According to DFT-PBEsol, the band of the Al-O stretch of OH bonded to Al (mixed with the skeletal bend at Ga bonded to five O; the lower in wavenumber of 2 such; one mode per cell) at the reacting site after the step O-AlMe(OiPr)* + H2O → O-Al(OH)(OiPr)* + CH4 (earlier: AlMe2(OiPr) monomer binds at O-H and loses Me as CH4) on amorphous InGaZnO4 with 6.9 OH per nm² (1.2 nm² cell) (remark: such values missed their lab check in r2SCAN+rVV10; one small patch, and a learned potential made the glass; the product may have lower forms) has a harmonic wavenumber of 765 cm-1.
At the rev-vdW-DF2 level, the band of the bend of OH bonded to two Hf (the 3rd highest in wavenumber of 5 such; 2 modes per cell) at the reacting site after the step O-H* + O-HfCl3* → (O)2HfCl2* + HCl (earlier: HfCl4 binds at O-H and loses Cl as HCl) on a-HfO2 (6.7 OH/nm²) (cell area 1.2 nm²) (remark: not checked against measurements; one small patch, and a learned potential made the glass; the product may have lower forms) shows an infrared intensity (per cell, field normal to the surface) of 11 km/mol.
At the HISS level, an O vacancy next to 2 substitutional N on 2 neighboring O sites, near the interface of amorphous SiO2 on amorphous InGaZnO4 (1.6 angstroms inside the SiO2 (amorphous) from interface 1) (remark: one site in one model; includes a wider rearrangement of the stack; an unsure charge correction; the same calculation in HSE06 missed its lab check) shows a transition level above valence band of amorphous InGaZnO4 (+6/+4) of 0.96 eV and a transition level above valence band of amorphous InGaZnO4 (+4/+3) of 1.64 eV.
According to LAK on r2SCAN geometries, an O atom (bonded to 4 In; 3.52 Å from the defect) at interstitial H (charge -1; as a hydroxyl; nearest metals Zn at 2.4 Å, In at 2.6 Å, In at 2.6 Å, In at 2.7 Å and In at 2.9 Å) in non-crystalline In-Zn oxide of metal composition In:Zn = 5:1 (remark: such values missed their lab check; a learned potential made the glass; metals trap two of the electrons, and in HSE06 such forms are almost never as stable as charge +1; includes a lasting rearrangement of the glass) has a quadrupole coupling C_Q of ¹⁷O of 2.94 MHz.
According to DD-PBE0 on HSE06 geometries, the O–Si complex (O_P–Si_Ga) in zinc blende GaP (charge -1, spin 1/2, about C1 symmetry, nucleus: Si with 1 O at 1.60 Å and 3 P at 2.26 to 2.36 Å, part of the defect, 3.74 Å from the atom with the most spin) (remark: this charge is never the stable one; rough, as it's sensitive to the k-mesh; the isotropic part lacks core polarization) has an isotropic ²⁹Si hyperfine coupling a of -8.35 MHz and an axial ²⁹Si hyperfine coupling b (A∥ = a + 2b) of -0.26 MHz.
At the TASK on r2SCAN+rVV10 geometries level, a polar Pca2_1 Hf0.5Zr0.5O2(001) slab between the (110) faces of two molybdenum electrodes shorted together (8 cation planes thick, ordered alloy, bcc Mo strained to fit the film, abrupt single-domain model, polarization counted from cubic fluorite, with 1/2 O added and 1/2 H added for each outermost cation at its top interface, polarized toward the top interface) (remark: not checked against measurements) shows a shift of the top interface's electron barrier from the stoichiometric interface's of 0.03 eV.
According to DFT-r2SCAN, the S–F complex (S_O–F_i) in alpha-quartz SiO2 (C1-symmetric defect with net charge +1) has a bond length F-S (at the defect) of 1.623 Å and a net spin moment of 0 μB.
According to LC-ωPBE-D3(BJ)/SMD//B3LYP-D4, the attack of OH⁻(aq) that breaks the Zr–O bond of ZrF3-OSi(OH)3 (a cluster representing zirconium silicate) (3 additional explicit water molecules, 1 M etchant, hydrolysis) (remark: this method missed its lab check; the change with temperature is unreliable; the metal has fewer neighbors than in many solids, so may react far more easily than its film; the metal may hold too few waters; ωB97M-V's barriers on metals are below measured ones; forms with a further bridge, which can be much lower, were left out) has a log10 of the Eyring rate per bond in s⁻¹ (80 °C, 1 mol/L of etchant) of 6.3.
At the r2SCAN+rVV10 level, the band of the bend of CH bonded to two C and Co (mixed with the C-C stretch of CH bonded to two C and Co; the 3rd highest in wavenumber of 6 such; 2 modes per cell) at the reacting site after the step CoCp(CO)2 → Co(C5H5)(CO)* + CO* on bare Mo(110) (1.1 nm² cell) (remark: the product may have lower forms) shows a share of the named motion in the band of 80 %.
At the PBEsol on r2SCAN+rVV10 geometries level, a freestanding (0001)-oriented α-Al2O3 (corundum structure, R-3c) film 7 cation layers thick (Miller indices for a 4.8 × 4.8 × 13.0 Å cell, 2×2 supercell, unpassivated, 2 Ca_Al + 1 V_O per 78 Å² cell, dopants in the surface cation layer) (remark: the same calculation in r2SCAN+rVV10 missed its lab check; includes a lasting rearrangement of the host with the dopants in the middle) shows a segregation energy from the film's middle (negative if favorable) of -1.543 eV per Ca.
At the r2SCAN on HSE06 geometries level, Ga on Si's site next to Se on Si's site in diamond cubic Si (space group Fd-3m) (charge 0, spin 1/2, about C3v symmetry, nucleus: Si with 4 Si at 2.35 to 2.36 Å, 3.72 Å from the atom with the most spin, mean of 6 alike) (remark: probably depends on the cell's size; the isotropic part lacks core polarization) shows an isotropic ²⁹Si hyperfine coupling a of -15.5 MHz and an axial ²⁹Si hyperfine coupling b (A∥ = a + 2b) of -0.82 MHz.
At the r2SCAN+rVV10 level, B/Gd co-doped rocksalt AlN with 4.17% B and 4.17% Gd on the cation sites (stress-free, Al44B2Gd2N48 SQS supercell, one configuration) (remark: this method missed its lab check) shows an energy relative to the wurtzite phase of 376.8 meV per formula unit.
According to HISS, a vacancy on the Sn sublattice (V_Sn) in rutile SnO2 (N↑ − N↓ equivalent to 2 μB at q = -2 and 1 μB at q = -3) (remark: one charge is never the lowest (negative U); from an extrapolated curve; such barriers missed their lab check, and real ones can be far lower) has a classical capture barrier from the configuration-coordinate curves (hole capture at charge -3) of 0.48 eV.
At the DFT-HSE06 level, C on O's site next to F on O's site in HfZrO4 (space group Pc) (polar orthorhombic phase, Hf and Zr in alternate (001) planes, charge -2, spin 1/2, on the O site with 1 Hf and 2 Zr at a mean 2.11 Å and the O site with 2 Hf and 2 Zr at a mean 2.19 Å, about C1 symmetry, nucleus: Hf with 7 O at 2.03 to 2.26 Å, 3.38 Å from the atom with the most spin) shows a net spin on the atom (in its Voronoi cell) of 0.019 electrons, a net s spin on the atom (in its PAW sphere) of 0.001 electrons and a net d spin on the atom (in its PAW sphere) of 0.018 electrons.
According to r2SCAN with semicore states, an In atom (bonded to 5 O at 2.08 to 2.23 Å) in non-crystalline In-Zn oxide of metal composition In:Zn = 1:1 (pristine, quenched model 5) (remark: such values missed their lab check, which had only other elements; a learned potential made the glass; the sign means little, as η is near 1) has a quadrupole coupling C_Q of ¹¹⁵In of 110 MHz.
At the r2SCAN+rVV10 level, the reaction Si-CH3 + H2S → Si-SH + CH4 of one molecule with one Si-CH3 bond in methylated silica glass (SiCOH) with equal numbers of methyl groups and Si atoms (simulation cell Si22C22O33H66) (single bond site chosen for a low-lying transition state (Si–C, 1.84 Å), Si attacked with 3 O and 1 C bonded, C leaving with 3 H and 1 Si bonded at 111°, 111° and 112° to the bond, geometry before the molecule approaches) (remark: the glass is a bond-switching model) shows a Bader charge of the attacked Si of 3.14 e and a Bader charge of the leaving C of -0.73 e.
At the ωB97M-V/SMD//B3LYP-D4 level, F⁻-induced Ge-Si bond rupture with NH4⁺ present in the Ge(SiH3)2(OH)-SiH3 cluster model of SiGe in aqueous media (with 3 extra waters treated explicitly, 1 mol L⁻¹ preassembled etchant, direct pathway involving no adduct) (remark: this method missed its lab check; no saddle was found, so a constrained structure stands in for it) shows an electronic energy of the first transition state relative to the separated reactants (Ge-F forms and Ge-Si breaks) of 94.9 kJ/mol.
According to HSE06 on r2SCAN geometries, the recoil ejection of GeBr2 from the surface of Br/Ge(100) at a coverage of 12.5 nm⁻² (substrate initially bare with p(2×2) buckled dimers) (1.28 nm² cell, 0 K, initial velocity along the outward normal given to the whole GeBr2 unit, which is anchored by 2 Ge-Ge bonds and whose Ge sits 1.57 Å below the top atom) (remark: the same calculation in r2SCAN missed its lab check on differences between elements' cohesive energies) has a frozen-atom removal energy (to take neutral GeBr2 far away with every atom frozen) of 2.01 eV.
At the binary-encounter-Bethe (BEB) theory on G0W0 levels//ωB97X-D3(BJ) level, gaseous GaClBr2 (name: dibromochlorogallium) (remark: not checked against measurements) shows an electron energy at the peak of the ionization cross section of 66 eV.
According to DFT-r2SCAN, V_Ga near the interface of pseudomorphic Al0.25Ga0.75N on GaN(0001) (6.1 Å inside Al0.25Ga0.75N, measured from interface 2 with the N-polar (000-1) face of GaN, bonded to 4 N) (remark: one site in one model; the defect moves or rebonds away from this site; includes a wider rearrangement of the stack; not converged with the cell's size; the same calculation in HSE06 missed its lab check) has an effective correlation energy U (charge +3) of 0.89 eV.
According to r2SCAN on HSE06 geometries, substitutional Os on the Zn site (Os_Zn) in wurtzite ZnO (charge +3, spin 1/2, about Cs symmetry, nucleus: O with 1 Os at 1.85 Å and 3 Zn at 2.12 to 2.19 Å, 1.85 Å from the atom with the most spin, mean of 2 alike) has a quadrupole coupling eQVzz/h of ¹⁷O of 6.00 MHz and a net spin on the atom (in its Voronoi cell) of 0.025 electrons.
At the DFT-HSE06 level, the C–H complex (C_N–H_i) in h-BN (at the measured lattice, charge -1, spin 1/2, about C3v symmetry, nucleus: B with 3 N at 1.45 Å, 3.32 Å from the atom with the most spin, mean of 3 alike) (remark: this charge is never the stable one; in a test radical the isotropic part was over 25% off the all-electron value) shows a principal ¹¹B hyperfine value (smallest in size) of 0.21 MHz, a principal ¹¹B hyperfine value (middle in size) of 1.01 MHz, a principal ¹¹B hyperfine value (largest in size) of 5.14 MHz and a core-polarization part of the isotropic ¹¹B hyperfine coupling of -2.40 MHz.
At the r2SCAN-D4/SMD//B3LYP-D4 level, the aqueous cleavage of the Si-C bond of SiF3-CH=CH2 (a cluster model of a low-k film, as made or after a plasma) by HF2⁻ (3 further explicit waters, etchant at 1 mol/L, associative path) (remark: this method missed its lab check) shows a Gibbs energy barrier at 25 °C (largest rise from the reactants or any minimum reached first) of 65.8 kJ/mol and a log10 of the Eyring rate per bond in s⁻¹ (25 °C, 1 mol/L of etchant) of 1.3.
At the r2SCAN+rVV10 level, an O vacancy near the interface of amorphous Al2O3 on β-Ga2O3(-201) (1.0 Å into the amorphous Al2O3 from interface 2, total charge 0, reaction: the O vacancy + H2 → 2 H on its cations) (remark: one path at one site in one model; not checked against measurements) shows an energy of the initial state relative to the neutral site alone and H2 in the gas of 0.29 eV, an energy of the transition state relative to the neutral site alone and H2 in the gas of 1.20 eV and an energy of the final state relative to the neutral site alone and H2 in the gas of -1.56 eV.
At the DFT-r2SCAN level, substitutional hydrogen on an oxygen site, H_O, in amorphous indium gallium tin oxide (In:Ga:Sn = 1:1:1) (H attached to both Ga (1.64 Å) and In (2.19 Å), 2.47 Å from the closest O, charge state q = 0) (remark: a learned potential made the glass) shows a Bader charge of H of -0.45 e.
At the r2SCAN on r2SCAN+rVV10 geometries level, an O atom (bonded to O, and to Co of the surface; one of 2 alike) of intact adsorbed O3 on bare Co(0001) (coverage 1.19 per nm²) (remark: at best metastable, as a reacted form is lower) shows a Bader charge of O (ground state) of -0.46 e, a Bader charge of O (with the core hole, counting its charge) of -0.33 e, a local spin moment of O (ground state) of 0.21 μB, a local spin moment of O (with the core hole) of 0.02 μB and an adsorbate's gain of Bader electrons with the core hole (which overstates the charge transfer) of 0.78.
According to RPBE//r2SCAN+rVV10, the reaction N-H* + SiH2(NEt2)2 → N-SiH2(NEt2)* + HNEt2 (first ligand exchange) on TiN(111) with a full monolayer of NH in the next-layer N positions (0.93 nm² surface cell) (remark: not checked against measurements) has an adsorption energy before reaction (negative if bound) of 0.55 eV, a reaction energy (from the separated reactants to the separated products) of 1.01 eV and a reaction energy (from the separated reactants to the separated products, at the best site found) of -0.03 eV.
At the DFT-HSE06 level, a carbon dangling bond back-bonded to three silicon atoms near the interface of Al2O3 with the (0001) face of 4H-SiC (0.9 Å into the 4H-SiC from interface 2, the C face, (000-1), of 4H-SiC against Al2O3, total charge 0, reaction: C• + H2 → C-H + H) (remark: one path at one site in one model; this method missed its lab check) shows a reaction energy from separated reactants to separated products of 0.26 eV.
At the r2SCAN on HSE06 geometries level, Sc on Si's site in Si2N2O (space group Cmc21) (charge 0, spin 1/2, about C1 symmetry, nucleus: O with 2 Si at 1.62 to 1.64 Å, 2.7 Å from the atom with the most spin) shows a quadrupole coupling eQVzz/h of ¹⁷O of -5.17 MHz and a net spin on the atom (in its Voronoi cell) of 0.032 electrons.
At the harmonic transition-state theory on optB88-vdW//rev-vdW-DF2 level, the reaction Ru(CH2CHCHCH2)(PhEt)* + O* → Ru(CH2CHCHCH2)* + cyclo[C(CH2CH3)(O)CHCHCHCHCH]* on Ru(0001) precovered with 5.0 O per nm² (1.59 nm² cell, PhEt: ethylbenzene) (remark: the same calculation in rev-vdW-DF2 missed its lab check on clean surfaces' barriers; a pose with a barely broken bond is lower; an adsorbed state may be short-lived; the barrier may be far too high, as the path may not begin at the reactant's lowest pose; the barrier may be too low, as DFT didn't follow the whole path; DFT didn't follow the whole path; may be too fast, as any rise to the separated fragments isn't counted) shows a log10 of the forward rate constant in s⁻¹ (200 °C, per site at unit coverages) of 0.0, a log10 of the forward rate constant in s⁻¹ (300 °C, per site at unit coverages) of 2.3 and a log10 of the forward rate constant in s⁻¹ (400 °C, per site at unit coverages) of 3.9.
According to DFT-HSE06, an N vacancy with added H near the interface of Si3N4 on the polar faces of GaN (3.9 Å into the GaN from interface 1, the Ga face, (0001), of GaN against Si3N4) (remark: one site in one model; this method missed its lab check) has an isotropic Ga-69 hyperfine coupling of the atom with the most spin (charge state -1) of 2008.1 MHz.
At the r2SCAN on HSE06 geometries level, substitutional Ir on the Si site (Ir_Si) in 3C-SiC (space group F-43m, no. 216) (3C polytype, charge 0, spin 1/2, about Cs symmetry, nucleus: C with 4 Si at 1.88 to 1.89 Å, 4.77 Å from the atom with the most spin, mean of 2 alike, the 2nd highest in isotropic coupling's size of 4 such) (remark: probably depends on the cell's size) shows a net spin on the atom (in its Voronoi cell) of 0.009 electrons.